DFT results

amorphous HfO2 with 6.7 F atoms/nm², surface F atom (bonded to Hf; accepting an H bond from N; 1.6 Å below the adsorbate-free surface's top heavy atom) beside intact adsorbed NH3, adsorbate coverage of 0.84 per nm² | r²SCAN ΔSCF on r²SCAN+rVV10 geometries (remark: its lab check passed, but had no case like this; one small patch, and a learned potential made the glass; the surface is metastable, as it has a lower form; a bond of the surface opens) | binding energy Eb of the fluorine 1s level with respect to the vacuum level of the surface without adsorbates (calibrated to one measured line) 690.55 eV
clean (111) facet of bixbyite-structured Y2O3, F atom (in F5Mo; bonded to Mo; F-Mo 1.84 Å; one of 3 alike) of reacted MoF6 (split into F5Mo (on O and Y) and F (on Y)), adsorbate coverage of 0.52 per nm² | PBEsol ΔSCF on r²SCAN+rVV10 geometries (remark: its lab check passed, but had no case like this; other products may be lower; less sure, as electrons probably drifted into a level that the hole pulls down) | binding energy Eb of the fluorine 1s level with respect to the vacuum level of the surface without adsorbates (calibrated to one measured line) 690.15 eV